Formula & Symmetry & Case & Method & Result \\
\hline
In2ZrF6 & P-3m1 & -3.6% biaxial strain in the (0001) plane & LDA & volume 15.7 Å³ per atom \\
V$_2$CrFe intermetallic & No. 225 & - & HSE06 & density of states within about 0.2 eV of the Fermi level 0.222 states/eV per atom; mean Fermi velocity 4.290 10⁵ m/s \\
vanadium phosphide VP & No. 187 & - & PBEsol & shear modulus (Hill average) 117.5 GPa; Young's modulus (Hill average) 291.6 GPa; elastic constant C11 258.6 GPa; elastic constant C12 101.5 GPa; elastic constant C13 162.7 GPa; elastic constant C33 398.6 GPa \\
Mg4O3F2 & C2/m & - & PBEsol & lowest optical phonon at the zone centre (negative if imaginary) 188.1 cm⁻¹; mean electronic relative permittivity 2.711; mean lattice thermal conductivity at 300 K 11.09 W/(m K); mean lattice thermal conductivity at 300 K with a single isotope of each element 11.29 W/(m K); long-wavelength refractive index (mean over directions) 1.647 \\